DFT results

We ran transition-state theory on RPBE//r2SCAN+rVV10 on the reaction O-Hf(NEtMe)3* + H2O + H2O → O-Hf(NEtMe)2(OH)* + HNEtMe + H2O (co-reactant's ligand exchange; following O-H* + Hf(NEtMe)4 → O-Hf(NEtMe)3* + HNEtMe; the grafted Hf is bonded to one O and one OH of the surface) on low-cristobalite SiO2(101) with 4.9 single silanol groups per square nanometre (surface cell area 1.63 nm²) (remark: r2SCAN+rVV10 missed its lab check on barriers; the products lie above the transition state) and found that its log10 k (s⁻¹) for barrier crossing from the adsorbed state, 100 °C is 4.8, its log10 k (s⁻¹) for barrier crossing from the adsorbed state, 200 °C is 6.1, its log10 k (s⁻¹) for barrier crossing from the adsorbed state, 300 °C is 7.0 and its log10 k (s⁻¹) for barrier crossing from the adsorbed state, 400 °C is 7.6.
When polar orthorhombic (Pca21) ZrO2 with Mg on 3.12% of the cation sites and W on 3.12% of the cation sites (stress-free, one quasi-random Zr30MgWO64 cell) is calculated with r2SCAN+rVV10, the average transverse effective charge Z*_T of Mg is 2.43 e, the average transverse effective charge Z*_T of Zr is 5.38 e, the average transverse effective charge Z*_T of W is 6.83 e and the average transverse effective charge Z*_T of O is -2.66 e.
When SF6 adsorbed on TiN(111), with a full layer of O in the places of the next N (coverage 1.08 per nm², intact) is calculated with r2SCAN+rVV10 (remark: an idealized termination; at best metastable, as a reacted form is lower in r2SCAN+rVV10), the shortest non-bonded adsorbate F to surface Ti distance is 3.60 Å and the largest S-F bond length change, adsorbed minus free molecule is -0.001 Å.
When the reaction N-H* + Si(nPr)(OMe)3 → N-Si(nPr)(OMe)2* + MeOH (Si(nPr)(OMe)3 = trimethoxy(propyl)silane) on AlN(0001) with 3/4 ML NH2 and 1/4 ML NH3 on the top-layer Al atoms (1.00 nm² surface unit cell) is calculated with HSE06-D3(BJ)//r2SCAN+rVV10 (remark: r2SCAN+rVV10 missed its lab check on barriers; a higher saddle may lie on the way; the polar slab has an unscreened field), the activation barrier relative to the adsorbed state is 1.64 eV and the apparent activation energy relative to the separated reactants is 0.83 eV.
When the reaction Al(CH3CH(CH2)CH3)(N(CH3)2)* → Al(CH3CH(CH2)CH3)* + N(CH3)2* on Al-terminated γ-TiAl(110) is calculated with optB88-vdW//rev-vdW-DF2 (remark: this method puts whole depositions too far uphill), the ΔE_rxn (species adsorbed separately) is 0.24 eV.
We ran LDA on r2SCAN+rVV10 geometries on a vacuum-separated HfO2 (100) slab containing 2 cation planes and constructed from the non-centrosymmetric orthorhombic structure (space group Pca2_1) (bulk P along [001], H2O surface density of 2 per 25 Å² on each of the two faces) (remark: not checked against measurements; sensitive to the arrangement of H) and found that its magnitude of the vacuum potential step across the slab is 0.00 eV.
When an O atom (neighbours Ga at 1.84 Å (which has 4 O), Ga at 1.87 Å (3 O), Zn at 1.96 Å (3 O); 3.02 Å from the defect) at an O vacancy holding two H (charge +1; as H2; the missing O was bonded to 2 Ga and 2 Zn; nearest metals Ga at 1.9 Å, Zn at 2.4 Å, Zn at 3.0 Å, Zn at 3.0 Å and Ga at 3.1 Å) in amorphous Ga-Zn-O with Ga:Zn = 1:1 is calculated with r2SCAN (remark: a learned potential made the glass; this form is never the stable one in HSE06), the l = 0 component of the spin population in the atom's PAW augmentation sphere is 0.017 electrons and the p-electron spin moment of the atom within its PAW sphere is 0.051 electrons.
When a surface O atom (bonded to Ga, and to Mo of the adsorbate; 0.3 Å above the adsorbate-free surface's top heavy atom) beside the adsorbed product of the step O-MoO2Cl* + H2O → O-MoO2(OH)* + HCl (earlier: MoO2Cl2 binds at O-H and loses Cl as HCl) on amorphous InGaZnO4 bearing 6.9 OH groups per square nanometer (adsorption density 0.86 nm⁻²) is calculated with PBEsol ΔSCF on r2SCAN+rVV10 geometries (remark: its lab check passed, but had no case like this; one small patch, and a learned potential made the glass; the surface is metastable, as it has a lower form; the product may have lower forms), the binding energy E_b of the oxygen 1s level with respect to the vacuum level of the surface without adsorbates (calibrated to one measured line) is 536.50 eV and the ΔE_B(O 1s) relative to the substrate line is 1.86 eV.
When Al at the Σ9 (221)[1-10] symmetric tilt grain boundary in fcc Ir (substituting for Ir 0.6 Å from the boundary plane, one solute atom per 0.89 nm²) is calculated with r2SCAN (remark: this method missed its lab check), the segregation energy ΔE_seg from a bulk Ir substitutional site (negative if bound) is 0.21 eV.
When an In atom (with a share of the trapped electrons; neighbours O at 2.22, 2.33 and 2.38 Å; nearest metal Zn at 3.20 Å; 1.74 Å from the defect) at an O vacancy (charge 0; the missing O was bonded to 2 In and 1 Zn; nearest metals In at 1.7 Å, Zn at 2.0 Å, In at 2.2 Å, In at 3.1 Å and Zn at 3.8 Å) in amorphous In-Zn-O with In:Zn = 1:1 is calculated with HSE06 on r2SCAN geometries (remark: such values missed their lab check, which had only other elements; a learned potential made the glass), the C_Q(¹¹⁵In) is -259 MHz and the EFG tensor asymmetry is 0.62.
When Cu substituting for Mo in MoSi2 (molybdenum disilicide) (I4/mmm) is calculated with r2SCAN (remark: not checked against measurements; may not be converged with the cell's size), the heat of solution of copper (references: bulk Cu and bulk Mo) is 3.47 eV.
We ran ωB97X-D3(BJ) on the transition state of the gas-phase protolysis WCl5 + N2H4 → W(NH2NH)Cl4 + HCl (doublet path, step 2 of 2) and found that its length of the W–Cl bond that is cleaved in the reaction is 3.97 Å, its Mayer bond order of the reaction's scissile W–Cl bond is 0.06, its length of the H–N bond that is cleaved in the reaction is 1.20 Å, its Mayer bond order of the reaction's scissile H–N bond is 0.51, its distance between the W and N atoms that become bonded in the reaction is 2.11 Å and its tungsten-nitrogen bond order from Mayer analysis for the bond that the reaction forms is 1.34.
We ran LDA on wurtzite AlN with germanium substituted on 12.5% of cation sites and a compensating cation-vacancy concentration of 4.17% of cation sites (0 GPa, one Al40Ge6N48 quasirandom supercell, lowest of the unconstrained ferroelectric switching paths found, 48 formula units) (remark: not checked against measurements) and found that its activation barrier for ferroelectric switching is 84.0 meV per formula unit.
We ran RPBE-D3//r2SCAN+rVV10 on XeF2 on the bare p(2×2)-reconstructed Ge(100) surface with buckled dimers (coverage 0.78 per nm², reacted: split into Xe (unbound) and 2 × F (on Ge), 2 Xe-F bonds opened) (remark: the same calculation in r2SCAN+rVV10 missed its lab check) and found that its ΔE_ads, reactive, from the gas phase (exothermic < 0) is -5.54 eV.
We ran transition-state theory on rev-vdW-DF2//r2SCAN+rVV10 on the reaction Ru(EtCp)2 → C14H17Ru* + H* (by C-H scission, on the surface's metal atoms; Ru(EtCp)2 = bis(ethylcyclopentadienyl)ruthenium) at a full inhibitor layer of (dimethylamino)trimethylsilane (bound by SiMe3(NMe2) + H* → SiC3H9* + C2H7N; 2.5 per nm²), less one molecule per cell, on model Ru native oxide: disordered RuO2 overlayer on Ru(0001), 3.8 OH per nm² (supercell area 1.57 nm², p_gas = 10 Pa) (remark: not checked against measurements; from a constrained structure, not a true saddle; its electronic state is in doubt; one patch of a glass that a learned potential made; other bonds change too; with estimated vibrations) and found that its log10(k_rev/s⁻¹) at 250 °C is 12.3.
We ran rev-vdW-DF2 on H(ads) on the (Co,Si)-terminated (100) face of CoSi (adsorbate density 10.3 H nm⁻² (8/cell), lowest-energy position of the weakest-bound atom, remaining adsorbates on the surface) (remark: metastable, as a structure with two adatoms bonded lies lower) and found that its greatest distance moved by a host atom under the combined influence of the cell's H atoms is 0.13 Å and its substrate deformation energy per supercell caused by all its H atoms is 0.31 eV.
When polar orthorhombic Hf0.5Zr0.5O2 (space group 29) with cation-site La at 6.25% and compensating O vacancies on 1.56% of the O sublattice (film orientation (111), biaxial strain 0%, one Hf15Zr15La2O63 SQS, switching path: uniform, via Pbcm, oxygen through the cation planes) is calculated with HSE06 on r2SCAN+rVV10 geometries, the computed band-gap energy (at the transition state) is 5.1 eV.
We ran optB88-vdW//rev-vdW-DF2 on Ru(EtCp)2 adsorbed on Ru(10-15) precovered with 1.2 (EtCp) per nm² (1.69 nm² surface supercell) (remark: the same calculation in rev-vdW-DF2 missed its lab check on clean surfaces; an adsorbed state may be short-lived) and found that its binding energy to the surface (negative if bound) is -2.33 eV and its adsorption energy relative to that on the clean surface (positive = destabilized) is 0.52 eV.
When the reaction Si3H8(g) → SiH(SiH3)2* + H* (dissociative adsorption) at the two atoms of the upper terrace's last dimer (bare Si and bare Si) on otherwise H-covered Si(001)-(2×1) with SB steps (rebonded) (surface cell area 4.73 nm²) is calculated with transition-state theory on HSE06-D3(BJ)//r2SCAN+rVV10 (remark: r2SCAN+rVV10 missed its lab check on barriers), the log10 k (s⁻¹) for barrier crossing from the adsorbed state, 800 °C is 11.1 and the log10 k (s⁻¹) for barrier crossing from the adsorbed state, 1000 °C is 11.3.
When dissociative ionization of gas-phase VOF2 by electron impact to give VOF⁺ + F + 2e⁻ is calculated with r2SCAN-D4//ωB97X-D3(BJ) (remark: not checked against measurements), the thermochemical threshold at 0 K is 14.54 eV.
When MgPd2 (Pnma) (r2SCAN structure, axes b < a < c) is calculated with PBEsol + Boltzmann transport with a constant mean free path (remark: the same calculation in r2SCAN missed its lab check; so anisotropic that a polycrystal's value can lie far from the mean), the apparent carrier concentration from the magnitude of the mean Hall coefficient at 295 K is 1.91 ×10²² cm⁻³ and the Hall mobility μ_H at 295 K per nanometer of mean free path is 1.78 cm2/V·s.
When Co substituting for Si in 4H-silicon carbide (P6_3mc) (4H polytype, charge -1, spin 2, on the hexagonal site of Si, about Cs symmetry, nucleus: Si with 4 C at 1.85 to 1.90 Å, 3.07 Å from the atom with the most spin, mean of 3 alike) is calculated with HSE06 (remark: the ground state is unsure; the isotropic part lacks core polarization), the ²⁹Si principal hyperfine coupling constant (smallest in magnitude) is -3.93 MHz, the ²⁹Si hyperfine parameter A_2 (principal values ordered by magnitude) is -4.29 MHz and the largest-magnitude principal component of A(²⁹Si) is -6.26 MHz.
We ran transition-state theory on r2SCAN+rVV10 on the reaction IMe → C5H7N2* + H* (by C-H scission; IMe = 1,3-dimethylimidazol-2-ylidene) on W(110) (clean surface) (supercell area 1.13 nm², p_gas = 10 Pa) (remark: this method missed its lab check on sticking probabilities) and found that its Arrhenius parameter E_a for the rate constant from the adsorbed state at 250 °C is 0.90 eV, its log10 of the pre-exponential factor for the reaction from the adsorbed state in s⁻¹ at 250 °C is 12.6, its log k (base 10, k in s⁻¹) for the surface reaction from the adsorbed state at 250 °C is 3.9, its log10(k_rev/s⁻¹) at 250 °C is -0.9 and its log10 of the probability of reaction per gas-surface collision at 250 °C is 0.0.
We ran r2SCAN+rVV10+SOC on intralayer interstitial W in free-standing monolayer WS2 (2H phase) (remark: the same atoms are lower as another defect; such values missed their lab check) and found that its (1+/0) thermodynamic transition level above the valence band edge is -0.17 eV, its (1+/0) thermodynamic transition level below the conduction band edge is 1.88 eV, its defect level ε(+1/0) with respect to the vacuum level is -5.89 eV, its (0/1-) thermodynamic transition level above the valence band edge is 2.00 eV, its (0/1-) thermodynamic transition level below the conduction band edge is -0.29 eV and its defect level ε(0/-1) with respect to the vacuum level is -3.72 eV.